Relaxed structures from a DFT study of these cases:
- an O vacancy with added H near the interface of amorphous HfO2 on amorphous In2O3
- an O vacancy near the interface of amorphous HfO2 on amorphous In2O3

They can include metastable forms and reference structures, such as a clean host or a free molecule. Learned potentials proposed many of the starting structures, and made any amorphous part.

A periodic cell (Hf40In52O157, charge +2), relaxed in r2SCAN:
249
Lattice="11 0 0 0 11 0 0 0 26.2338" pbc="T T T"
O 7.712 3.77 0.015
O 10.806 9.525 0.018
Hf 7.675 8.16 0.231
Hf 5.746 5.377 0.319
O 9.493 7.212 0.323
O 5.775 9.445 0.284
O 0.017 4.556 0.401
In 1.862 5.664 0.44
O 4.001 6.332 0.45
In 9.744 0.287 0.635
O 0.981 0.806 0.656
O 7.633 0.985 0.728
O 2.708 3.674 0.996
O 2.739 9.637 1.139
In 4.229 8.203 1.3
In 5.675 0.321 1.424
In 0.74 2.898 1.448
O 3.731 1.261 1.611
O 6.591 7.049 1.585
O 8.599 9.446 1.631
O 9.844 2.021 1.94
In 10.738 8.301 1.882
O 1.543 7.165 1.987
In 7.847 2.859 2.072
O 5.602 4.528 2.111
In 2.088 0.129 2.487
O 6.061 1.961 2.712
In 4.182 3.033 2.716
O 0.945 4.677 2.915
O 0.206 10.095 3.069
O 8.172 4.664 3.188
O 1.304 1.917 3.331
O 4.316 7.413 3.312
In 7.494 9.232 3.325
O 5.599 10.156 3.267
In 6.312 6 3.455
In 10.113 5.326 3.6
In 2.367 6.37 3.698
O 9.992 7.433 3.684
In 10.239 1.457 3.984
O 8.21 1.974 4.131
O 3.49 4.491 4.146
O 7.099 7.617 4.456
O 2.675 10.532 4.52
In 6.315 0.919 4.645
O 4.308 1.981 4.685
In 1.587 3.558 4.655
In 4.253 9.009 4.779
O 10.402 3.435 4.913
In 0.791 9.535 5.024
O 7.913 10.416 4.962
O 2.264 7.993 5.155
In 8.12 3.703 5.343
O 6.316 5.044 5.399
O 1.274 5.573 5.498
In 8.89 7.55 5.571
O 10.733 0.439 5.717
O 9.179 5.529 5.673
In 4.765 3.669 5.849
O 5.097 10.652 6.147
In 3.214 0.825 6.163
O 6.666 2.422 6.273
O 1.859 2.534 6.45
O 10.358 8.83 6.452
O 4.596 7.891 6.599
In 9.019 10.525 6.68
In 10.767 4.798 6.824
In 2.621 6.686 6.864
O 4.117 5.168 7.197
In 5.957 6.316 7.175
O 7.555 7.883 7.156
O 4.216 2.284 7.527
In 0.356 1.573 7.568
O 1.914 10.865 7.644
O 9.814 3.087 7.661
In 5.712 9.355 7.822
In 6.049 1.409 8.004
O 1.499 4.957 8.073
O 7.433 10.776 8.073
O 10.162 0.064 8.419
O 1.621 7.658 8.393
In 2.939 3.591 8.533
O 9.838 5.951 8.459
In 0.486 9.357 8.549
O 7.211 5.136 8.582
In 8.211 7.186 9.03
O 5.904 7.68 9.083
O 4.76 10.896 9.07
O 1.55 2.098 9.385
In 9.055 3.946 9.414
In 0.652 6.148 9.516
In 2.761 0.32 9.646
O 9.67 8.741 9.585
O 6.498 2.253 9.837
O 4.076 4.363 10.038
In 8.678 10.845 9.973
In 6.098 4.33 10.171
O 1.49 9.874 10.428
O 10.751 4.504 10.52
O 9.415 1.847 10.612
O 6.812 10.047 10.866
In 5.58 0.757 11.059
O 7.953 7.28 11.135
In 5.81 7.951 11.127
In 0.44 2.612 11.159
O 7.957 4.231 11.254
O 0.693 7.019 11.378
O 3.598 1.074 11.454
In 9.827 8.177 11.636
O 5.81 5.793 11.712
O 3.752 7.425 11.694
O 2.005 4.107 11.892
In 3.747 5.263 11.932
In 2.071 8.589 11.963
O 9.202 10.223 11.989
In 8.364 2.531 12.41
In 0.285 5.26 12.633
O 6.792 1.13 12.735
O 0.98 1.404 12.842
In 7.684 5.769 12.754
O 10.288 3.498 12.977
In 2.986 2.283 13.124
O 5.98 8.711 13.101
In 7.401 10.191 13.146
O 4.639 3.517 13.163
O 9.54 6.668 13.195
O 0.262 8.919 13.174
In 10.534 10.873 13.44
O 3.14 9.068 13.761
O 9.232 1.492 14.068
O 3.935 5.878 14.095
O 7.36 3.746 14.152
Hf 4.628 7.811 14.336
O 1.671 3.717 14.413
O 0.816 6.283 14.418
O 6.527 6.308 14.475
O 3.779 0.801 14.696
Hf 0.123 2.562 14.733
O 8.987 9.44 14.736
Hf 5.417 4.398 14.783
Hf 10.415 7.725 14.831
In 2.247 10.324 15.073
O 0.549 0.475 15.214
Hf 2.377 5.495 15.45
O 7.072 0.494 15.648
Hf 8.067 2.42 15.632
O 9.763 3.797 15.67
O 5.668 8.433 15.843
O 0.877 8.636 15.794
O 3.667 3.976 15.951
O 9.105 6.652 16.09
O 3.159 7.341 16.142
Hf 5.09 0.924 16.181
O 5.99 2.793 16.216
Hf 7.001 7.079 16.415
O 9.49 1.219 16.593
Hf 8.562 10.406 16.564
O 0.957 2.483 16.697
O 5.731 5.492 16.668
O 2.171 10.386 17.193
Hf 9.429 4.921 17.279
O 1.648 5.16 17.292
O 3.701 1.549 17.423
O 7.754 8.742 17.375
Hf 0.347 0.732 17.504
O 8.078 3.424 17.488
Hf 1.984 8.242 17.467
O 10.335 9.888 17.527
Hf 2.609 3.267 17.593
O 5.191 10.607 17.785
Hf 6.3 4.223 18.025
O 0.251 7.251 18.067
O 7.702 5.848 18.245
O 4.433 3.73 18.519
O 8.006 10.927 18.607
O 10.575 4.407 18.796
Hf 3.373 0.134 18.94
O 1.68 1.428 18.992
O 5.644 7.715 19.002
Hf 9.905 8.572 19.01
Hf 6.536 9.575 19.033
O 10.219 1.481 19.105
O 2.799 6.787 19.182
O 2.536 9.251 19.268
Hf 1.085 5.79 19.389
O 2.133 3.888 19.582
O 8.146 8.142 19.745
Hf 0.295 2.859 20.134
O 6.124 4.551 20.127
O 4.111 1.549 20.342
Hf 6.985 6.591 20.28
Hf 3.915 8.044 20.319
O 4.798 10.038 20.267
O 10.343 9.961 20.306
Hf 8.849 0.69 20.374
Hf 4.184 3.569 20.484
O 10.983 7.407 20.509
O 7.13 1.867 20.642
O 7.181 10.284 21.014
O 8.482 5.246 21.093
O 0.312 4.879 21.197
O 9.543 2.547 21.308
O 5.361 7.058 21.409
O 1.743 10.814 21.504
Hf 5.639 0.677 21.565
Hf 0.794 9.149 21.729
Hf 7.444 3.595 21.755
O 3.207 4.667 21.876
O 2.613 8.047 21.898
O 1.096 2.451 22.003
Hf 9.867 6.447 22.051
O 7.829 7.482 22.121
O 5.322 2.865 22.176
O 9.255 0.187 22.374
O 9.968 8.528 22.699
O 4.189 0.109 22.812
Hf 8.058 9.585 22.86
Hf 2.297 1.024 22.988
Hf 1.343 4.403 22.996
O 6.388 4.963 22.965
O 0.707 6.483 23.101
Hf 10.121 1.831 23.309
Hf 6.276 6.961 23.364
O 6.746 0.416 23.516
O 8.124 2.923 23.518
Hf 4.419 4.402 23.54
O 6.107 8.98 23.546
O 2.938 2.864 23.825
O 4.405 6.47 23.794
O 1.112 9.114 23.812
O 10.713 3.714 23.945
Hf 2.535 7.346 23.912
O 0.66 0.709 24.043
O 9.343 6.272 24.041
O 2.462 5.25 24.49
Hf 4.954 10.353 24.549
Hf 10.428 7.962 24.743
O 8.516 9.056 24.801
O 3.489 8.922 24.88
O 3.052 0.439 24.967
O 9.237 1.251 25.054
Hf 7.306 1.865 25.076
O 6.817 6.641 25.319
O 5.061 3.85 25.397
In 9.412 4.705 25.385
O 5.413 1.127 25.613
O 1.255 7.409 25.575
Hf 1.724 10.082 25.626
In 3.538 2.283 25.877

A periodic cell (HHf40In52O157, charge +3), relaxed in r2SCAN:
250
Lattice="11 0 0 0 11 0 0 0 26.2338" pbc="T T T"
O 7.727 3.772 0.012
O 10.818 9.525 0.014
Hf 7.685 8.168 0.229
Hf 5.745 5.385 0.318
O 9.503 7.206 0.313
O 5.798 9.456 0.275
O 0.04 4.559 0.389
O 4.005 6.346 0.449
In 1.873 5.675 0.452
In 9.76 0.293 0.63
O 0.998 0.802 0.652
O 7.646 0.989 0.727
O 2.721 3.68 0.993
O 2.766 9.634 1.148
In 4.27 8.209 1.316
In 5.686 0.329 1.422
In 0.753 2.903 1.448
O 3.742 1.264 1.606
O 6.582 7.072 1.587
O 8.615 9.44 1.632
O 9.859 2.025 1.934
In 10.736 8.307 1.888
O 1.533 7.168 1.997
In 7.861 2.86 2.072
O 5.608 4.536 2.107
In 2.102 0.131 2.49
O 6.069 1.968 2.711
In 4.189 3.037 2.713
O 0.946 4.676 2.915
O 0.212 10.104 3.068
O 8.18 4.667 3.187
O 1.315 1.917 3.33
O 4.32 7.409 3.323
In 7.502 9.228 3.325
O 5.606 10.151 3.258
In 6.316 6.002 3.456
In 10.12 5.334 3.607
In 2.37 6.372 3.702
O 9.99 7.442 3.693
In 10.251 1.455 3.979
O 8.22 1.968 4.125
O 3.494 4.489 4.145
O 7.098 7.618 4.463
O 2.679 10.528 4.521
In 6.32 0.916 4.639
O 4.313 1.976 4.681
In 1.593 3.558 4.654
In 4.256 9.007 4.784
O 10.407 3.434 4.919
In 0.79 9.531 5.02
O 7.91 10.409 4.967
O 2.263 7.994 5.162
In 8.123 3.701 5.332
O 6.318 5.04 5.397
O 1.274 5.572 5.497
In 8.885 7.551 5.579
O 10.736 0.438 5.717
O 9.177 5.529 5.677
In 4.769 3.663 5.844
In 3.217 0.824 6.158
O 5.1 10.649 6.152
O 6.673 2.417 6.269
O 1.865 2.537 6.455
O 10.357 8.831 6.461
O 4.591 7.886 6.606
In 9.019 10.533 6.678
In 10.765 4.788 6.818
In 2.617 6.684 6.866
O 4.113 5.161 7.193
In 5.951 6.31 7.165
O 7.54 7.88 7.165
O 4.22 2.278 7.528
In 0.358 1.569 7.564
O 1.915 10.862 7.642
O 9.818 3.082 7.672
In 5.71 9.348 7.823
In 6.053 1.404 7.998
O 1.492 4.957 8.073
O 7.436 10.77 8.085
O 10.165 0.06 8.421
O 1.632 7.656 8.413
In 2.937 3.591 8.515
O 9.829 5.943 8.463
In 0.482 9.35 8.532
O 7.205 5.142 8.584
In 8.203 7.179 9.029
O 5.881 7.681 9.103
O 4.764 10.893 9.078
O 1.551 2.098 9.385
In 9.053 3.952 9.412
In 0.642 6.145 9.512
In 2.762 0.322 9.632
O 9.667 8.731 9.588
O 6.49 2.256 9.836
O 4.068 4.385 10.025
In 8.678 10.836 9.969
In 6.093 4.332 10.164
O 1.486 9.876 10.419
O 10.748 4.504 10.532
O 9.412 1.835 10.62
O 6.802 10.039 10.888
In 5.573 0.759 11.051
O 7.947 7.267 11.141
In 5.834 7.959 11.138
In 0.432 2.601 11.15
O 7.949 4.231 11.253
O 0.702 7.011 11.383
O 3.589 1.06 11.456
In 9.816 8.165 11.634
O 5.799 5.791 11.725
O 2.003 4.08 11.9
In 3.746 5.226 11.93
O 3.775 7.439 11.902
In 2.042 8.601 11.945
O 9.187 10.213 11.989
In 8.355 2.527 12.4
In 0.279 5.25 12.635
O 6.777 1.137 12.736
In 7.676 5.757 12.766
O 0.967 1.398 12.852
O 10.28 3.49 12.98
In 2.976 2.277 13.108
O 5.957 8.711 13.129
In 7.382 10.196 13.142
O 4.641 3.497 13.172
O 9.534 6.658 13.2
O 0.242 8.913 13.174
In 10.512 10.874 13.43
O 3.08 9.121 13.758
O 9.211 1.495 14.071
O 3.906 5.835 14.088
O 7.356 3.778 14.161
Hf 4.489 7.781 14.196
O 1.655 3.719 14.416
O 0.812 6.283 14.422
O 6.506 6.348 14.492
O 3.748 0.822 14.719
Hf 0.111 2.553 14.728
O 8.97 9.435 14.738
Hf 5.407 4.395 14.789
Hf 10.418 7.735 14.818
In 2.212 10.356 15.099
O 0.499 0.464 15.219
Hf 2.356 5.457 15.454
O 7.048 0.503 15.644
Hf 8.06 2.426 15.631
O 9.767 3.795 15.673
O 5.575 8.462 15.797
O 0.869 8.641 15.802
O 3.661 3.944 15.955
O 9.097 6.652 16.091
O 3.156 7.349 16.087
Hf 5.071 0.947 16.178
O 5.992 2.809 16.221
Hf 7.052 7.029 16.409
H 5.306 9.069 16.523
O 9.469 1.224 16.597
Hf 8.54 10.41 16.56
O 0.972 2.456 16.691
O 5.718 5.502 16.669
O 2.13 10.394 17.215
Hf 9.444 4.905 17.287
O 1.658 5.144 17.302
O 7.57 8.79 17.275
Hf 0.315 0.729 17.512
O 3.748 1.532 17.499
O 8.08 3.428 17.495
Hf 1.989 8.228 17.456
O 10.291 9.869 17.54
Hf 2.611 3.246 17.612
O 5.132 10.438 17.637
Hf 6.295 4.228 18.024
O 0.278 7.243 18.072
O 7.706 5.863 18.199
O 4.432 3.744 18.523
O 7.967 10.946 18.588
O 10.585 4.41 18.804
Hf 3.321 0.124 18.977
O 1.661 1.424 19
O 5.64 7.711 18.998
Hf 6.538 9.573 19.032
O 10.204 1.491 19.104
Hf 9.973 8.572 19.065
O 2.827 6.769 19.175
O 2.523 9.223 19.265
Hf 1.109 5.782 19.403
O 2.136 3.877 19.588
O 8.159 8.155 19.648
Hf 0.29 2.862 20.147
O 6.142 4.572 20.115
O 4.802 10.061 20.222
Hf 6.999 6.602 20.279
Hf 3.925 8.034 20.317
O 10.373 9.984 20.327
Hf 8.833 0.706 20.373
O 4.1 1.554 20.354
Hf 4.194 3.573 20.491
O 0.026 7.415 20.528
O 7.128 1.881 20.626
O 7.186 10.287 21.008
O 8.499 5.263 21.077
O 0.326 4.886 21.203
O 9.536 2.563 21.303
O 5.382 7.071 21.405
O 1.8 10.814 21.475
Hf 5.645 0.689 21.571
Hf 7.462 3.605 21.749
Hf 0.83 9.161 21.75
O 3.219 4.677 21.871
O 2.632 8.039 21.901
O 1.095 2.453 22.004
Hf 9.883 6.451 22.064
O 7.847 7.509 22.077
O 5.337 2.873 22.17
O 9.252 0.208 22.363
O 9.987 8.538 22.703
O 4.201 0.102 22.806
O 6.406 4.974 22.948
Hf 8.071 9.604 22.865
Hf 2.31 1.027 22.986
Hf 1.355 4.406 23.007
O 0.714 6.485 23.122
Hf 10.126 1.843 23.311
Hf 6.311 6.965 23.365
O 6.754 0.422 23.507
O 8.126 2.926 23.511
Hf 4.435 4.414 23.539
O 6.127 8.982 23.542
O 2.949 2.869 23.816
O 4.439 6.479 23.794
O 1.141 9.121 23.813
O 10.713 3.73 23.941
Hf 2.562 7.349 23.923
O 0.662 0.709 24.019
O 9.328 6.284 24.031
O 2.49 5.256 24.486
Hf 4.972 10.355 24.549
Hf 10.445 7.968 24.745
O 8.529 9.061 24.799
O 3.512 8.924 24.882
O 3.06 0.441 24.96
O 9.246 1.256 25.05
Hf 7.316 1.88 25.082
O 6.832 6.641 25.322
O 5.075 3.856 25.391
In 9.421 4.73 25.398
O 5.425 1.134 25.607
O 1.276 7.42 25.578
Hf 1.749 10.075 25.644
In 3.547 2.285 25.875

A periodic cell (HHf40In52O157, charge +3), relaxed in r2SCAN:
250
Lattice="11 0 0 0 11 0 0 0 26.2338" pbc="T T T"
O 7.732 3.78 0.012
Hf 7.696 8.171 0.228
Hf 5.774 5.391 0.329
O 9.527 7.234 0.297
O 5.785 9.442 0.29
O 0.036 4.586 0.391
In 1.883 5.682 0.431
O 4.027 6.343 0.442
In 9.761 0.305 0.624
O 0.994 0.841 0.609
O 7.652 1.001 0.72
O 2.721 3.689 0.981
O 2.738 9.683 1.098
In 4.187 8.22 1.285
In 5.692 0.328 1.426
In 0.75 2.924 1.44
O 3.746 1.276 1.602
O 6.655 7.028 1.574
O 8.62 9.459 1.616
O 9.861 2.035 1.931
In 10.767 8.313 1.859
O 1.597 7.199 1.965
In 7.864 2.871 2.079
O 5.617 4.538 2.115
In 2.094 0.151 2.469
O 6.076 1.971 2.706
In 4.197 3.043 2.715
O 0.962 4.706 2.911
O 0.224 10.109 3.042
O 8.191 4.676 3.191
O 1.316 1.937 3.315
O 4.336 7.435 3.294
In 7.521 9.25 3.32
O 5.624 10.174 3.27
In 6.334 6.013 3.454
In 10.129 5.346 3.607
In 2.384 6.381 3.693
O 10.024 7.456 3.677
In 10.255 1.476 3.982
O 8.225 1.986 4.128
O 3.503 4.502 4.142
O 7.122 7.634 4.449
O 2.684 10.543 4.507
In 6.328 0.929 4.642
O 4.32 1.99 4.681
In 1.601 3.572 4.652
In 4.267 9.022 4.773
O 10.418 3.451 4.91
In 0.798 9.539 5.002
O 7.928 10.427 4.963
O 2.277 8.002 5.147
In 8.133 3.717 5.341
O 6.327 5.056 5.396
O 1.288 5.583 5.5
In 8.902 7.565 5.572
O 10.749 0.445 5.708
O 9.194 5.544 5.676
In 4.777 3.677 5.847
In 3.221 0.832 6.157
O 5.107 10.664 6.153
O 6.679 2.433 6.269
O 1.868 2.54 6.446
O 10.372 8.84 6.449
O 4.605 7.9 6.594
In 9.033 10.539 6.678
In 10.78 4.805 6.826
In 2.63 6.695 6.862
O 4.126 5.174 7.198
In 5.963 6.323 7.171
O 7.556 7.887 7.162
O 4.225 2.291 7.524
In 0.369 1.577 7.568
O 9.829 3.093 7.667
O 1.925 10.871 7.652
In 5.717 9.358 7.824
In 6.057 1.411 7.993
O 1.506 4.961 8.08
O 7.444 10.779 8.079
O 10.176 0.063 8.421
O 1.638 7.659 8.407
In 2.948 3.597 8.528
O 9.848 5.951 8.47
In 0.5 9.357 8.544
O 7.219 5.147 8.584
In 8.219 7.187 9.029
O 5.888 7.685 9.095
O 4.765 10.904 9.077
O 1.56 2.102 9.394
In 9.066 3.959 9.416
In 0.664 6.149 9.528
O 9.684 8.735 9.588
In 2.764 0.321 9.652
O 6.493 2.26 9.83
O 4.071 4.383 10.043
In 8.688 10.838 9.97
In 6.097 4.334 10.159
O 1.505 9.864 10.441
O 10.757 4.512 10.54
O 9.421 1.84 10.617
O 6.809 10.033 10.874
In 5.58 0.758 11.043
O 7.962 7.271 11.138
In 5.826 7.949 11.136
In 0.436 2.611 11.158
O 7.953 4.226 11.256
O 0.725 7.013 11.402
O 3.597 1.048 11.482
In 9.838 8.163 11.635
O 5.806 5.792 11.712
O 2.012 4.087 11.908
O 3.776 7.434 11.905
In 3.757 5.236 11.957
In 2.065 8.611 12
O 9.202 10.209 11.985
In 8.361 2.521 12.404
O 6.789 1.125 12.717
In 0.303 5.255 12.662
In 7.69 5.762 12.748
O 0.967 1.403 12.86
O 10.281 3.499 12.985
In 2.97 2.279 13.123
O 5.974 8.686 13.119
In 7.384 10.182 13.123
O 4.635 3.495 13.182
O 9.553 6.658 13.201
O 0.248 8.906 13.195
In 10.517 10.865 13.439
O 3.11 9.132 13.829
O 9.22 1.489 14.071
O 7.342 3.719 14.164
O 3.923 5.828 14.151
Hf 4.544 7.787 14.266
O 1.653 3.725 14.416
O 0.814 6.267 14.485
O 6.537 6.258 14.479
Hf 0.114 2.55 14.722
O 8.938 9.424 14.733
O 3.698 0.867 14.831
Hf 5.417 4.367 14.804
Hf 10.414 7.718 14.835
O 0.488 0.45 15.229
In 2.212 10.347 15.187
Hf 2.37 5.426 15.501
O 7.003 0.527 15.625
Hf 8.04 2.415 15.634
O 9.774 3.77 15.692
O 5.628 8.371 15.808
O 0.858 8.66 15.819
O 3.647 3.853 15.991
O 9.093 6.631 16.077
O 3.109 7.32 16.165
Hf 5.027 0.98 16.27
O 5.984 2.81 16.27
Hf 7.006 7.02 16.395
Hf 8.457 10.383 16.532
O 9.421 1.189 16.591
O 1.002 2.409 16.674
O 5.696 5.477 16.684
H 5.422 9.41 16.708
Hf 9.424 4.918 17.276
O 1.675 5.065 17.347
O 7.703 8.705 17.356
O 5.327 10.216 17.382
O 2.051 10.39 17.354
Hf 0.218 0.733 17.5
O 8.07 3.435 17.494
Hf 1.939 8.233 17.483
O 10.233 9.869 17.506
Hf 2.622 3.166 17.655
O 3.799 1.349 17.77
O 0.239 7.207 18.044
Hf 6.293 4.224 18.051
O 7.696 5.859 18.236
O 4.441 3.673 18.561
O 7.901 10.956 18.583
O 10.563 4.425 18.804
O 1.511 1.521 19.034
O 5.63 7.683 19.006
Hf 9.907 8.558 19.002
O 10.101 1.535 19.084
Hf 6.543 9.533 19.052
O 2.83 6.763 19.152
Hf 2.955 0.119 19.338
Hf 1.115 5.763 19.383
O 2.3 9.153 19.434
O 2.133 3.877 19.619
O 8.13 8.176 19.737
Hf 0.209 2.903 20.145
O 6.116 4.587 20.143
O 4.728 10.084 20.09
Hf 6.981 6.589 20.299
Hf 3.917 8.019 20.293
O 10.365 9.981 20.256
Hf 8.774 0.717 20.35
Hf 4.161 3.581 20.529
O 0.012 7.418 20.495
O 3.898 1.579 20.6
O 7.077 1.899 20.602
O 7.119 10.294 21.02
O 8.489 5.266 21.088
O 0.304 4.893 21.198
O 9.483 2.575 21.311
O 1.859 10.86 21.3
O 5.366 7.109 21.421
Hf 5.63 0.718 21.617
Hf 0.853 9.145 21.632
Hf 7.445 3.614 21.76
O 3.219 4.721 21.885
O 2.646 8.033 21.896
O 1.054 2.459 21.988
Hf 9.885 6.462 22.046
O 7.842 7.504 22.113
O 5.351 2.882 22.204
O 9.235 0.207 22.327
O 10.01 8.55 22.65
Hf 8.083 9.587 22.845
O 4.179 10.997 22.782
Hf 2.35 1.057 22.919
O 6.394 4.998 22.949
Hf 1.347 4.409 22.998
O 0.723 6.482 23.098
Hf 10.126 1.84 23.288
Hf 6.297 6.985 23.38
O 6.716 0.469 23.48
O 8.126 2.95 23.522
Hf 4.433 4.434 23.559
O 6.148 9.001 23.57
O 1.163 9.136 23.736
O 2.947 2.871 23.781
O 4.429 6.494 23.815
O 0.693 0.686 23.928
O 10.721 3.715 23.95
Hf 2.554 7.361 23.903
O 9.357 6.294 24.024
O 2.481 5.253 24.487
Hf 4.968 10.351 24.56
Hf 10.454 7.988 24.713
O 8.544 9.066 24.774
O 3.068 0.477 24.913
O 3.502 8.935 24.885
O 9.245 1.241 25.022
Hf 7.317 1.894 25.086
O 6.851 6.643 25.314
O 5.08 3.854 25.396
In 9.425 4.737 25.385
O 5.429 1.128 25.611
O 1.272 7.438 25.552
Hf 1.734 10.118 25.576
In 3.549 2.291 25.874
O 10.826 9.551 26.211

A periodic cell (HHf40In52O157, charge +3), relaxed in r2SCAN:
250
Lattice="11 0 0 0 11 0 0 0 26.2338" pbc="T T T"
O 7.714 3.758 0.016
O 10.806 9.525 0.025
Hf 5.747 5.371 0.323
O 9.495 7.218 0.344
Hf 7.672 8.155 0.251
O 5.766 9.438 0.294
O 0.017 4.55 0.405
O 4.001 6.325 0.444
In 1.863 5.654 0.451
In 9.738 0.283 0.651
O 0.977 0.812 0.656
O 7.629 0.983 0.735
O 2.71 3.672 0.999
O 2.728 9.65 1.137
In 4.195 8.198 1.291
In 5.669 0.318 1.43
In 0.739 2.895 1.449
O 3.731 1.264 1.613
O 6.593 7.033 1.583
O 8.592 9.451 1.64
O 9.841 2.024 1.945
In 10.749 8.304 1.887
O 1.567 7.18 1.982
In 7.843 2.861 2.077
O 5.603 4.524 2.116
In 2.085 0.139 2.489
O 6.058 1.96 2.716
In 4.18 3.037 2.72
O 0.947 4.693 2.916
O 0.202 10.107 3.067
O 8.169 4.67 3.191
O 1.304 1.927 3.335
O 4.318 7.421 3.311
In 7.487 9.252 3.335
O 5.589 10.169 3.286
In 6.299 6.012 3.454
In 10.11 5.333 3.595
In 2.367 6.38 3.703
O 10.026 7.441 3.699
In 10.238 1.472 3.989
O 8.208 1.985 4.139
O 3.492 4.503 4.15
O 7.115 7.621 4.447
O 2.668 10.547 4.527
In 6.308 0.936 4.65
O 4.302 1.996 4.692
In 1.589 3.571 4.653
In 4.244 9.026 4.772
O 10.406 3.448 4.92
In 0.783 9.541 5.016
O 7.899 10.432 4.973
O 2.26 8.007 5.155
In 8.112 3.722 5.332
O 6.307 5.064 5.401
O 1.285 5.583 5.509
In 8.899 7.56 5.569
O 10.733 0.454 5.72
O 9.175 5.538 5.675
In 4.758 3.688 5.854
In 3.205 0.844 6.165
O 5.089 10.68 6.167
O 6.661 2.447 6.277
O 1.857 2.564 6.464
O 10.355 8.851 6.46
O 4.589 7.911 6.596
In 9.013 10.545 6.679
In 10.768 4.811 6.818
In 2.618 6.709 6.869
O 7.55 7.902 7.141
O 4.117 5.188 7.219
In 5.957 6.342 7.158
O 4.209 2.3 7.535
In 0.351 1.593 7.563
O 9.818 3.112 7.683
O 1.911 10.895 7.659
In 5.7 9.377 7.814
In 6.042 1.427 7.999
O 1.487 4.982 8.089
O 7.423 10.791 8.08
O 10.154 0.092 8.419
O 9.816 5.987 8.448
O 1.613 7.687 8.397
In 2.931 3.616 8.522
In 0.478 9.386 8.535
O 7.193 5.159 8.596
In 8.193 7.232 9.027
O 5.918 7.714 9.079
O 4.751 10.919 9.101
O 1.544 2.121 9.408
In 9.004 4.02 9.383
In 0.628 6.183 9.507
O 9.659 8.769 9.581
In 2.75 0.342 9.661
O 6.49 2.273 9.839
In 8.668 10.851 9.961
O 4.06 4.303 10.083
In 6.076 4.348 10.179
O 1.447 9.921 10.437
O 10.699 4.54 10.515
O 9.35 1.846 10.626
O 6.814 10.063 10.886
In 5.587 0.779 11.047
In 0.324 2.622 11.1
O 7.941 7.318 11.143
In 5.801 8.013 11.121
O 7.927 4.257 11.268
O 0.669 7.05 11.375
O 3.598 1.024 11.531
O 3.72 7.482 11.518
In 9.827 8.199 11.63
O 5.79 5.847 11.704
O 1.984 4.212 11.836
In 3.73 5.382 11.883
In 2.067 8.616 11.933
O 9.208 10.228 11.986
In 8.32 2.553 12.422
In 0.237 5.282 12.611
In 7.652 5.808 12.747
O 6.755 1.127 12.771
O 0.959 1.46 12.782
In 2.88 2.5 12.9
O 10.267 3.512 12.971
O 5.947 8.76 13.126
O 4.635 3.526 13.156
O 9.519 6.689 13.185
O 0.3 8.952 13.209
In 7.423 10.196 13.155
In 10.557 10.91 13.388
O 3.186 9.051 13.731
H 4.217 0.097 13.835
O 9.238 1.494 14.055
O 3.931 5.905 14.067
O 7.35 3.751 14.169
O 1.681 3.723 14.374
O 0.797 6.274 14.397
Hf 4.687 7.806 14.415
O 6.501 6.34 14.494
O 3.907 0.537 14.643
Hf 0.132 2.564 14.716
O 8.985 9.421 14.741
Hf 5.407 4.395 14.779
Hf 10.372 7.704 14.828
In 2.118 10.107 15.082
O 0.594 0.471 15.17
Hf 2.369 5.514 15.423
Hf 8.09 2.415 15.633
O 7.115 0.473 15.655
O 9.772 3.785 15.664
O 0.842 8.536 15.848
O 3.672 3.995 15.931
O 5.721 8.458 15.914
O 9.096 6.615 16.077
O 3.183 7.363 16.129
Hf 5.175 0.876 16.249
O 6.005 2.76 16.231
Hf 7.028 7.063 16.479
O 9.525 1.204 16.576
Hf 8.602 10.387 16.584
O 0.966 2.487 16.675
O 5.752 5.465 16.681
O 2.176 10.323 17.178
O 3.639 1.492 17.286
Hf 9.448 4.901 17.287
O 1.665 5.168 17.267
O 7.868 8.694 17.427
Hf 0.375 0.729 17.496
O 8.099 3.402 17.494
Hf 2.001 8.184 17.527
O 10.371 9.889 17.536
Hf 2.621 3.27 17.569
O 5.254 10.651 17.841
Hf 6.316 4.189 18.033
O 0.235 7.219 18.092
O 7.731 5.827 18.257
O 4.464 3.61 18.498
O 8.027 10.908 18.609
O 10.602 4.385 18.792
Hf 3.385 0.124 18.924
O 1.716 1.422 18.969
O 5.67 7.696 18.986
Hf 9.889 8.556 19.006
O 10.252 1.458 19.103
Hf 6.58 9.544 19.091
O 2.788 6.799 19.166
O 2.556 9.257 19.273
Hf 1.076 5.774 19.416
O 2.155 3.885 19.561
O 8.145 8.129 19.796
Hf 0.317 2.841 20.141
O 6.109 4.542 20.116
O 4.118 1.515 20.332
Hf 6.99 6.563 20.303
Hf 3.926 8.041 20.337
O 10.334 9.939 20.307
O 4.817 10.007 20.272
Hf 8.874 0.677 20.384
Hf 4.191 3.539 20.479
O 10.975 7.391 20.521
O 7.145 1.853 20.641
O 7.198 10.276 21.024
O 8.487 5.222 21.097
O 0.318 4.853 21.193
O 9.567 2.522 21.308
O 5.368 7.06 21.407
O 1.727 10.803 21.508
Hf 5.651 0.664 21.578
Hf 0.785 9.135 21.74
Hf 7.446 3.577 21.764
O 3.216 4.649 21.862
O 2.613 8.041 21.894
O 1.124 2.44 21.995
Hf 9.866 6.432 22.069
O 7.834 7.452 22.147
O 5.324 2.842 22.166
O 9.266 0.169 22.383
O 9.966 8.511 22.713
O 4.191 0.088 22.807
O 6.381 4.956 22.948
Hf 8.065 9.57 22.879
Hf 2.308 1.01 22.986
Hf 1.353 4.388 22.999
O 0.722 6.464 23.083
Hf 10.127 1.811 23.322
Hf 6.274 6.953 23.382
O 6.748 0.41 23.514
O 8.129 2.914 23.52
Hf 4.418 4.396 23.539
O 6.107 8.972 23.546
O 2.944 2.854 23.822
O 4.401 6.463 23.786
O 1.109 9.101 23.82
O 10.721 3.697 23.941
Hf 2.529 7.335 23.92
O 0.671 0.699 24.051
O 9.362 6.26 24.061
O 2.47 5.236 24.489
Hf 4.952 10.341 24.558
Hf 10.424 7.958 24.764
O 8.512 9.05 24.814
O 3.482 8.914 24.889
O 3.061 0.438 24.965
O 9.237 1.24 25.06
Hf 7.304 1.86 25.087
O 6.824 6.631 25.322
O 5.07 3.842 25.392
In 9.417 4.681 25.387
O 5.416 1.117 25.614
O 1.245 7.381 25.574
Hf 1.717 10.096 25.623
In 3.543 2.282 25.879
